First-principles data

Compound	Space group	Functional	Result
K2NpI2Cl4	#139	r2SCAN+U	band centre from the valence band top (filled shells, I 5p) -0.71 eV; electrons per atom (filled shells, Cl 3p) 5.4; band centre from the valence band top (filled shells, Cl 3p) -1.80 eV
K2RuOF4	#55	r2SCAN shifted to the HSE06 gap	refractive index at long wavelengths 2.15; electronic permittivity 4.62; refractive index at 589 nm 2.58; birefringence at long wavelengths 1.426; birefringence at 589 nm 2.284; onset of direct absorption at 1 per μm 2.82 eV
Li4HI5	#8	r2SCAN+rVV10	electron mass within layers 1.1 m_e; electron density of states mass 1.6 m_e; effective density of conduction states at 300 K 5.2e+19 per cm³; distance to the next conduction band 1.19 eV; hole mass 2.7 m_e; hole mass within layers 1.9 m_e
C3H5N5O6	#2	HSE06 hybrid DFT	calculated band gap 3.64 eV